r2SCAN+rVV10 predicts that ZnIn<sub>2</sub>SeS<sub>3</sub> (P1) (remark: without LO-TO splitting) has a highest zone-center phonon of 325 cm⁻¹. r2SCAN+rVV10 gives ordered CaSe<sub>0.8</sub>S<sub>0.2</sub> (Immm) (temperature: 600 K) a median free path (heat carriers) of 22 nm, a median speed (heat carriers) of 2.7 km/s and a median lifetime (heat carriers) of 8.2 ps. r2SCAN+rVV10 gives ordered ScOBr<sub>0.5</sub>Cl<sub>0.5</sub> (Pmm2) a theoretical least direct gap of 3.93 eV. HSE06+SOC predicts that electrons in Na5CuO2S (P4/mmm) has a Seebeck coefficient at 900 K (doping 1e+18 per cm³) of -603 μV/K, a Seebeck coefficient at 900 K (doping 1e+19 per cm³) of -407 μV/K, a Seebeck coefficient at 900 K (doping 1e+20 per cm³) of -227 μV/K and a Seebeck coefficient at 900 K (doping 1e+21 per cm³) of -116 μV/K. HSE06+SOC predicts that holes in Mg<sub>2</sub>GeO<sub>4</sub> (Fd-3m) has a highest power factor over relaxation time (300 K) of 30 ×10¹⁰ W/(m K² s), a highest power factor over relaxation time (600 K) of 58 ×10¹⁰ W/(m K² s) and a highest power factor over relaxation time (900 K) of 72 ×10¹⁰ W/(m K² s). r2SCAN gives stannite-type Cu<sub>2</sub>HgGeS<sub>4</sub> a mean linear thermal expansion (1000 K) of 11.6 ppm/K and a mean linear thermal expansion (1300 K) of 11.7 ppm/K. r2SCAN gives MnCr<sub>2</sub>S<sub>4</sub> (C2/m) (temperature: 300 K) a frequency below which heat is carried (50%) of 76 cm-1 and a frequency below which heat is carried (90%) of 183 cm-1. r2SCAN gives SmBS<sub>3</sub> (Pna2<sub>1</sub>) a largest shear thickness coupling k2 of 2.6 %, a largest clamped film e31f of 0.32 C/m² and a largest harvesting figure of 0.94 GPa. r2SCAN+SOC gives AuInO<sub>2</sub> (R-3m) (remark: The undoped crystal's own electrons and holes change the coefficient by 10 μV/K or more up to 10¹⁸ per cm³ at 300 K, up to 10²⁰ at 600 K and up to 10²⁰ at 900 K, and the second set's often at heavier doping and lower temperature too. Those values hang on the gap, and on giving electrons and holes the same relaxation time. r2SCAN usually makes a gap too narrow. HSE06 gives these bands a gap of 0.95 eV) a undoped conductivity over relaxation time (300 K) of 0.072 ×10¹⁸ per Ω m s, a undoped conductivity over relaxation time (600 K) of 1.3 ×10¹⁸ per Ω m s and a undoped conductivity over relaxation time (900 K) of 4.2 ×10¹⁸ per Ω m s. r2SCAN gives CaNb<sub>3</sub>O<sub>8</sub> (Cm) a vibrational free energy (50 K) of 65 meV/atom, a vibrational free energy (100 K) of 63 meV/atom, a vibrational free energy (200 K) of 54 meV/atom, a vibrational free energy (298 K) of 37 meV/atom, a vibrational free energy (600 K) of -50 meV/atom and a vibrational free energy (1000 K) of -222 meV/atom. r2SCAN+SOC predicts that holes in Rb3ScF6 (Fm-3m) (remark: The holes are so heavy that they may hop rather than move in bands, which the calculation assumes) has a highest power factor over relaxation time (300 K) of 13 ×10¹⁰ W/(m K² s), a highest power factor over relaxation time (600 K) of 15 ×10¹⁰ W/(m K² s) and a highest power factor over relaxation time (900 K) of 17 ×10¹⁰ W/(m K² s). r2SCAN predicts that LiSr<sub>2</sub>(CN<sub>2</sub>)I<sub>3</sub> (Fd-3m) has a rms displacement along one axis at 0 K (Li) of 0.110 Å, a rms displacement along one axis at 0 K (Sr) of 0.047 Å, a rms displacement along one axis at 0 K (C) of 0.059 Å, a rms displacement along one axis at 0 K (N) of 0.065 Å and a rms displacement along one axis at 0 K (I) of 0.047 Å. r2SCAN predicts that ordered Mg<sub>0.5</sub>Cd<sub>0.5</sub>S (P-4m2) has a rms displacement at 298 K (Mg, c) of 0.121 Å, a rms displacement at 298 K (Mg, perpendicular to c) of 0.118 Å, a rms displacement at 298 K (Cd, c) of 0.129 Å, a rms displacement at 298 K (Cd, perpendicular to c) of 0.127 Å, a rms displacement at 298 K (S, c) of 0.115 Å and a rms displacement at 298 K (S, perpendicular to c) of 0.113 Å. r2SCAN predicts that Ba3Al2Sn2 (Immm) has a plasma energy (a) of 2.6 eV, a plasma energy (b) of 2.1 eV and a plasma energy (c) of 0.66 eV. r2SCAN gives BaMgB2O5 (P21/c) (at 600 K) a cubic forces at classical thermal displacements percent of harmonic of 19, a four phonon percent of heat carrying phonons scattering of 27 and a tunnelling percent of conductivity of 50. HSE06 predicts that Ba4As2S (I-42d) has an electronic permittivity of 7.16, a refractive index of 2.68, a birefringence of 0.045, a reflectance below the gap of 0.208 and an electronic polarisability of 37.9 Å³ per formula unit.